an Li atom inserted into amorphous HfO₂ (in charge state +1, mean value across supercells) was studied in r²SCAN (remark: not checked against measurements; a learned potential made the glass; a lower path may be missing), where its barrier to diffuse 10 Å from its lowest-energy site equals 1.97 eV.